Computed values

r²SCAN run on (011)-oriented CuPtLaCa surface in Amm2, top layer Ca, then Pt and, on the other side, top layer La, then Cu finished: average surface energy = 1.00 J/m2, azimuthally averaged mean surface stress (tensile > 0) = 1.3 N/m
r²SCAN run on (11-20)-oriented Sn5Ir6B2 surface in P-62m, top layer Sn, then 2 Sn and, on the other side, top layer Sn2B2, then 4 Ir finished: average surface energy = 1.21 J/m2, azimuthally averaged mean surface stress (tensile > 0) = 0.9 N/m
r²SCAN run on (011)-oriented Ni3La3Si7 surface in Amm2, top layer half a layer of La, then Si, Ni, Si, La, Si and Si and, on the other side, top layer half a layer of La, then Si, Ni, Si, La, Si and Ni finished: average surface energy = 1.37 J/m2, azimuthally averaged mean surface stress (tensile > 0) = 1.7 N/m
r²SCAN run on Zr2Ni2Sn in P4/mbm, (110) surface, ending in half a plane of Sn over Zr finished: average surface energy = 1.84 J/m2, azimuthally averaged mean surface stress (tensile > 0) = 1.5 N/m
r²SCAN run on (110)-oriented Cu3POSe3 surface in Cm, top layer half a layer of Se, then CuSe and, on the other side, top layer half a layer of Se, then Cu finished: average surface energy = 0.37 J/m2, azimuthally averaged mean surface stress (tensile > 0) = 0.2 N/m
r²SCAN run on (001)-oriented CdPd5P surface in P4/mmm, top layer PdCd, then 2 Pd and, on the other side, top layer 2 Pd, then P finished: average surface energy = 1.37 J/m2, azimuthally averaged mean surface stress (tensile > 0) = 1.7 N/m
r²SCAN run on (101)-oriented GaCu2BSe4 surface in I-4, top layer Cu, then Se and, on the other side, top layer Se, then B, Se and Ga finished: average surface energy = 0.39 J/m2, azimuthally averaged mean surface stress (tensile > 0) = 0.2 N/m
r²SCAN run on (100)-oriented Ga2Mn6C surface in P4/mmm, top layer Mn2Ga2, then Mn4C and, on the other side, top layer Mn4C, then Mn2Ga2 finished: average surface energy = 1.49 J/m2, azimuthally averaged mean surface stress (tensile > 0) = 1.6 N/m